DFT results

When a P_i center in RhSi (space group Pnma) (alternative low-energy site, P kicks out a host Si atom and occupies its site, coordinated by 6 Rh and 1 Si, 0.21 Å from the nearest ideal Si position, with host Si displaced off-lattice) is calculated with r²SCAN+rVV10 on rescaled r²SCAN geometries (remark: not checked against measurements; the lowest interstitial has a host atom off its site, which may take a high barrier to reach), the energy relative to the most stable r2SCAN site (P with 6 Rh and 2 Si neighbors, host Si displaced off the lattice sites) excluding zero-point energy is 0.14 eV.
When a Br_i center in IrSi (space group Pnma) (alternative low-energy site, Br kicks out a host Si atom and occupies its site, coordinated by 6 Ir and 2 Si, 0.14 Å from the nearest ideal Si position, with host Si displaced off-lattice) is calculated with PBEsol on rescaled r²SCAN geometries (remark: not checked against measurements; the lowest interstitial has a host atom off its site, which may take a high barrier to reach; the small cell strains the interstitial, raising its energy), the energy relative to the most stable r2SCAN site (Br with 6 Ir and 3 Si neighbors, host Si displaced off the lattice sites) excluding zero-point energy is -0.04 eV.
We ran r2SCAN on an O_i center in Ta5N6 (space group P63/mcm) (alternative low-energy configuration, O coordinated to 4 Ta and 6 N, 1.79 Å from the closest Ta site of the defect-free lattice) (remark: not checked against measurements; the real crystal is probably full of vacancies, unlike this ideal one) and found that its energy above the r2SCAN ground-state configuration (O coordinated by 3 Ta and 4 N, ZPE not included) is 0.03 eV.
When an Ar_i center in TaC (space group Fm-3m) (alternative low-energy site, Ar kicks out a host C atom and occupies its site, coordinated by 6 Ta and 6 C, 0.40 Å from the nearest ideal C position, with host C displaced off-lattice) is calculated with r2SCAN (remark: not checked against measurements; the small cell strains the interstitial, raising its energy), the E − E_min, E_min being r2SCAN's most stable Ar site (6 C and 6 Ta neighbours, host C off its ideal sites), without zero-point correction is 0.10 eV.
When a B_i center in Mo3Si (space group Pm-3n) (alternative low-energy configuration, B coordinated to 5 Mo and 2 Si, 1.51 Å from the closest Mo site of the defect-free lattice) is calculated with RPBE on rescaled r²SCAN geometries (remark: not checked against measurements), the energy above the r2SCAN ground-state configuration (B coordinated by 1 Si and 4 Mo, ZPE not included) is 0.08 eV.
We ran RPBE on rescaled r²SCAN geometries on a F_i center in NbC (space group Fm-3m) (alternative low-energy site, F kicks out a host C atom and occupies its site, coordinated by 6 Nb and 4 C, 0.42 Å from the nearest ideal C position, with host C displaced off-lattice) (remark: not checked against measurements) and found that its energy relative to the most stable r2SCAN site (F with 6 Nb and 4 C neighbors, host C displaced off the lattice sites) excluding zero-point energy is 0.16 eV.
When interstitial Cl in Nb2N (space group P-31m) (another low site, Cl takes a site of N and pushes that atom out, Cl next to 6 Nb, host N displaced off the lattice sites, 0.04 Å from the nearest ideal N site) is calculated with r²SCAN+rVV10 on rescaled r²SCAN geometries (remark: not checked against measurements; the lowest interstitial has a host atom off its site, which may take a high barrier to reach), the energy relative to the most stable r2SCAN site (Cl with 6 Nb and 1 N neighbors, host N displaced off the lattice sites) excluding zero-point energy is 0.02 eV.
We ran r2SCAN on an Ar_i center in WC (space group P-6m2) (alternative low-energy site, Ar kicks out a host C atom and occupies its site, coordinated by 6 W and 3 C, 0.43 Å from the nearest ideal C position, with host C displaced off-lattice) (remark: not checked against measurements; the small cell strains the interstitial, raising its energy) and found that its energy relative to the most stable r2SCAN site (Ar with 6 W and 9 C neighbors, host C displaced off the lattice sites) excluding zero-point energy is 0.02 eV.
When a N_i center in TiC (space group Fm-3m) (alternative low-energy site, N kicks out a host C atom and occupies its site, coordinated by 6 Ti and 1 C, 0.17 Å from the nearest ideal C position, with host C displaced off-lattice) is calculated with r2SCAN (remark: not checked against measurements; the lowest interstitial has a host atom off its site, which may take a high barrier to reach), the relative energy above the r2SCAN lowest-energy site, where N has 6 Ti nearest neighbors and host C atoms are relaxed off their lattice sites, no ZPE is 0.17 eV.